- trigonal SrMn<sub>2</sub>As<sub>2</sub> (space group P-3m1): r2SCANh heat of formation -1.01 eV atom⁻¹